Q: What does r2SCAN+rVV10 give for the reaction Si-O + NH3 → Si-NH2 + H-O of one molecule with one Si-O bond in methyl-terminated OSG (SiCOH) with Me/Si ≈ 0.33 (Si30C10O55H30 cell) (with the unreacted molecule near a typical 1.6 Å bond between the Si to be attacked (4 O neighbors) and the leaving O (2 Si neighbors, bond angle 153°)) (remark: the glass is a bond-switching model)?
A: The q_Bader(attacked Si) is 3.26 e, the leaving O Bader charge is -1.64 e, the Bader charge of the nitrogen from the molecule is -1.40 e and the Bader charge of the transferred hydrogen is 0.47 e.

Task: estimate the LC-ωPBE-D3(BJ)/SMD//B3LYP-D4 result for Si(GeH3)(SiH3)2-H + HF2⁻ (aqueous Si-H cleavage, SiGe cluster model) (extra explicit waters: 3, etchant: 1 M, mechanism: associative, path: alternative to the lowest found) (remark: this method missed its lab check).
Answer: effective activation Gibbs energy at 25 °C (maximum rise above the lowest preceding minimum, reactants included) 108.0 kJ/mol